Computed values

Cr7Ba8SbF40 (P1, #1), gap: own, wavelength: 589, thickness: 500 | r2SCAN+U with independent particles and r2SCAN+U's gap | spread of the onset of absorption between polarisations 1.62 eV | absorption coefficient at 589 nm 0.00 per μm | limiting solar efficiency of a film 500 nm thick 0.3 % | electronic permittivity by independent particles 2.67 | Abbe number 43.6